Simulation summary

clean TiN(100) versus amorphous SiO2 with a surface OH density of 4.1 per nm², initial uptake of WCl5 after the inhibitor acetylacetone (enol) (100 Pa; a full layer wherever it stays), precursor partial pressure 10 Pa; transition-state theory on r2SCAN+rVV10 (no better than guessing on published processes) (remark: this method missed its lab check on sticking probabilities; first steps on ideal surfaces, not a film's selectivity; one patch of a glass that a learned potential made; the limits are for a further step that takes 1 s or no time; the slab has a lower form; this approach missed its lab check on selectivity); log₁₀ of uptake rate on TiN(100) over SiO2 (lower limit, 250 °C) -10.1; log₁₀ of uptake rate on TiN(100) over SiO2 (lower limit, 400 °C) -10.2; log₁₀ of uptake rate on TiN(100) over SiO2 (lower limit, 550 °C) -11.1; upper limit of the base-10 logarithm of the uptake rate on TiN(100) relative to SiO2 at 250 °C 0.1; upper limit of the base-10 logarithm of the uptake rate on TiN(100) relative to SiO2 at 400 °C -5.1; upper limit of the base-10 logarithm of the uptake rate on TiN(100) relative to SiO2 at 550 °C -4.7